Computed values

| compound | space group | theory | remark | formation energy per atom [eV/atom] | expt. |
|---|---|---|---|---|---|
| Ga2AlLa3Ca3Si3 | #5 | r²SCAN | - | -0.66 | - |
| Al2Co4TiSc | #123 | r²SCAN+rVV10 | - | -0.52 | - |
| SnO2 | #31 | HSE | doubtful: it includes the strain energy of another functional's geometry | -1.54 | SnO2 (rutile, P42/mnm): formation enthalpy = -138.8 kcal/mol |
| La2W4SiGe3C2 | I4mm | DFT-LDA | doubtful: it includes the strain energy of another functional's geometry | -0.38 | - |
| ZnPd7 | #139 | HSE | - | -0.24 | - |
| AlZn2Cd4 | #139 | mBEEF | doubtful: it includes the strain energy of another functional's geometry | 0.13 | - |
| Pt2Sn2S6TeSe | #8 | BEEF-vdW | - | -0.39 | - |
| Y5B | #166 | DFT-LDA | doubtful: it includes the strain energy of another functional's geometry | 0.06 | - |